crystal; symmetry; system; theory; remark; result
amorphous indium gallium zinc oxide with an atomic ratio of In:Ga:Zn = 5:1:6; -; "O atom (neighbours Zn at 2.00 Å (which has 4 O), In at 2.09 Å (4 O), Zn at 2.11 Å (4 O), In at 2.30 Å (6 O); 2.69 Å from the defect) at an O vacancy (charge +2; the missing O was bonded to 2 In and 2 Zn; nearest metals Zn at 2.1 Å, In at 2.2 Å, In at 2.3 Å, Zn at 2.4 Å and Zn at 3.2 Å), 1 eV broadening, energies calibrated against the measured ZnO peak"; r2SCAN with a full core hole; "such values missed their lab check; a learned potential made the glass"; "onset energy of the oxygen K-edge NEXAFS spectrum at the 0.25 Mb level 531.37 eV; O K-edge XAS intensity-weighted average energy (IWAE, 528–548 eV) 538.23 eV; O K-edge NEXAFS peak energy (sole peak) 534.0 eV"
ZrCp(NMe2)3 adsorbed on bare wurtzite ZnO(10-10); -; molecular adsorption, coverage 0.54 nm⁻²; r2SCAN+rVV10; "not checked against measurements; partly dissociated, with a bond stretched by over 18%"; E_ads (negative for stable adsorption) -3.18 eV
amorphous HfO2; -; one triplet O2 molecule, at one cell's bottleneck, in a ring of 4 Hf and 4 O atoms, centred 1.64 Å from the nearest atom of the undisturbed glass, closest contact O to O 2.11 Å; PBE0-D3(BJ) on r2SCAN+rVV10 geometries; "not checked against measurements; a learned potential made the glass; bonds of the glass change; the search can miss sites where the gas takes an electron or reacts; for the intact gas, which may also react with the glass; the gas is partly an ion, which semilocal DFT favours; some of the gas's spin passes to the glass; a lower path may be missing"; "activation energy for permeation, from the gas phase to the top of the easiest path through the glass 3.59 eV; migration energy E_m (deepest site to the peak of the lowest-barrier path across the glass) 2.33 eV"
Cl on O's site in amorphous Ga-Zn oxide (Ga:Zn = 1:5); -; at an O site originally bonded to Zn at 1.96 Å, Zn at 2.00 Å, Zn at 2.02 Å, Zn at 2.03 Å; DD-PBE0; "a learned potential made the glass; not checked against measurements; one site in one model"; Fermi level, counted upwards from the conduction band minimum, at which the ion takes two electrons and parts into a neutral O vacancy and a distant ion (charge +1) 0.03 eV
amorphous indium gallium zinc oxide with an atomic ratio of In:Ga:Zn = 3:1:1; -; "O atom (bonded to 1 In and 2 Zn; 3.94 Å from the defect) at interstitial H (charge -1; as H on metal; nearest metals Zn at 1.6 Å, In at 2.3 Å, In at 2.6 Å, Zn at 3.7 Å and Ga at 3.7 Å)"; r2SCAN meta-GGA; "such values missed their lab check; a learned potential made the glass; usually not the lowest form at this charge; includes a lasting rearrangement of the glass"; "¹⁷O quadrupole coupling C_Q (eQV_zz/h) 4.36 MHz; electric-field-gradient (EFG) asymmetry η 0.45"
β-ZrF4 (-111) facet; -; ligand transfer F* + AlCl2(CH3) → Cl* + AlFCl(CH3), which hands Cl to a top Zr atom (originally bonded to 6 F), periodic surface cell, 1.80 nm² in area; transition-state theory on rev-vdW-DF2//r2SCAN+rVV10; "r2SCAN+rVV10 missed its lab check on barriers; a higher saddle may lie on the way; the products lie above the transition state"; "common logarithm of the reaction frequency per free site in s⁻¹ at 350 °C, gas supplied at 1 Torr 4.1; log10 of the kinetic constant in s⁻¹ for the adsorbed molecule passing over the barrier at 150 °C 6.1; log10 of the kinetic constant in s⁻¹ for the adsorbed molecule passing over the barrier at 250 °C 7.4; log10 of the kinetic constant in s⁻¹ for the adsorbed molecule passing over the barrier at 350 °C 8.3"
insertion SiCl(CH3)3(g) + GeH2(g) → CH3Si(CH3)2GeH2Cl(g); -; -; PBE0-D3(BJ)//ωB97X-D3(BJ); the same calculation in ωB97M-V missed its lab check on activation energies; enthalpic barrier at 298 K from infinitely separated reactants along the singlet reaction path 0.7 kJ mol⁻¹
acid-mediated (H3O⁺) hydrolytic scission of the Si–O bond in aqueous Si(OH)3-OSn(OH)3 (a molecular model of tin silicate); -; associative alternative to the lowest reaction path identified, at 1 M etchant with 3 more explicit waters; ωB97M-V/C-PCM//B3LYP-D4; "this method missed its lab check; the metal has fewer neighbors than in many solids, so may react far more easily than its film; the metal may hold too few waters; forms with a further bridge, which can be much lower, were left out"; effective activation Gibbs energy at 25 °C (maximum rise above the lowest preceding minimum, reactants included) 73.2 kJ mol⁻¹
carbon interstitial at the coincident-site interface joining IrAl(110) to the O-terminated α-quartz-type SiO2(0001) face; -; one solute atom per 1.27 nm², with SiO2 strained 1.4% and -0.6% to fit a 10:6 surface-cell match at 0° rotation; RPBE; "not checked against measurements; an idealized interface, with no sites tried inside the SiO2; the partner has distorted"; ΔE_seg for the preferred segregation site, vs an interstitial site in bulk IrAl (<0 = bound) -4.35 eV
substitutional fluorine impurity (F_O) in low-density (4.75 g cm⁻³) amorphous InGaZnO4; -; O site with d(O–Ga) = 1.83 Å, d(O–Zn) = 2.00 Å, d(O–In) = 2.06 Å in the defect-free cell; HSE06 (relaxed in HSE06); "a learned potential made the glass; not checked against measurements; one site in one model"; Fermi level, counted upwards from the conduction band minimum, at which the ion takes two electrons and parts into a neutral O vacancy and a distant ion (charge +1) 0.04 eV
bare Co(0001) surface; -; "C atom (in C2H6Ga; bonded to 3 H and Ga; one of 2 alike) of the adsorbed product of the step GaMe3 → GaMe2* + Me*, at a coverage of 1.19/nm²"; r2SCAN ΔSCF on r2SCAN+rVV10 geometries; "not checked against measurements; the product may have lower forms"; "work-function-corrected C 1s BE shift (adsorbate-free surface Φ added) relative to C coordinated to 3 H and one Ga in trimethylgallium (TMG) vapor -1.39 eV; initial-state part of the C 1s shift (relative to C bonded to 3 H and Ga in gaseous GaMe3, after adding the adsorbate-free surface's work function) 0.99 eV; final-state (screening) part of the C 1s shift (relative to C bonded to 3 H and Ga in gaseous GaMe3, after adding the adsorbate-free surface's work function) -2.38 eV"
OH-terminated α-cristobalite SiO2(101) with 4.9 OH nm⁻² as single silanols; -; "reaction Y-O-H* + Sn(NMe2)4 → Y-O-Sn(NMe2)3* + HNMe2 (next cycle's ligand exchange; following O-H* + YCp3 → O-Y(C5H5)2* + CpH and then O-Y(C5H5)2* + H2O → O-Y(C5H5)(OH)* + CpH and then O-Y(C5H5)(OH)* + H2O → O-Y(OH)2* + CpH; the grafted Y is bonded to three O and one OH of the surface), simulation box cross-sectional area: 1.63 nm2"; HSE06-D3(BJ)//r2SCAN+rVV10; "a surface group had already gained or lost an atom, unlike in the equation; the starting fragment isn't quite the equation's"; "calculated thin-slab E_g including surface states prior to reaction 6.60 eV; highest occupied level of the slab relative to the vacuum level before the reaction -7.75 eV; vacuum-referenced LUMO level of the slab prior to the reaction -1.15 eV; calculated thin-slab band gap including surface states at the transition state 4.38 eV; calculated thin-slab band gap including surface states after the reaction and removal of any gaseous product 4.85 eV; ε_HOMO of the product slab relative to the vacuum level after removal of any volatile product -5.95 eV"
beta-Si3N4; #176; Si-Hf pair (Si_N–Hf_Si), charge -2, spin 1/2, on the N site with 3 Si at a mean 1.74 Å, about C1 symmetry, nucleus: Si with 1 N at 2.21 Å and 2 Si at 2.39 to 2.46 Å, part of the defect and with the most spin; r2SCAN on HSE06 geometries; -; integrated spin magnetization in the atom's Voronoi volume 0.304 electrons
an N dangling bond (backed by two Si) with added OH near the interface of Si4O5N2 on Si(001); -; 4.5 Å into the amorphous Si4O5N2 from interface 2; HSE06 hybrid DFT; one site in one model; spin-only total magnetic moment of the supercell, charge state 0 0.00 μB
gallium zinc oxide (amorphous, 2 Ga per 1 Zn); -; "Ga atom (bonded to 4 O; 2.45 Å from the defect) at an O vacancy (charge +2; the missing O was bonded to 2 Ga and 2 Zn; nearest metals Ga at 2.2 Å, Zn at 2.4 Å, Ga at 2.4 Å, Zn at 2.7 Å and Zn at 2.8 Å)"; LAK on r2SCAN geometries; "such values missed their lab check; a learned potential made the glass; the sign means little, as η is near 1"; C_Q(⁷¹Ga) -36.0 MHz
the reaction RhCp(CO)2* + O* → Rh(CO)2* + cyclo[CH(O)CHCHCHCH]* on Rh(211); -; -; optB88-vdW//rev-vdW-DF2; "this method puts whole depositions too far uphill; a bond is so stretched that an adsorbate may be little more than its pieces"; ΔE_rxn (species adsorbed separately) 0.71 eV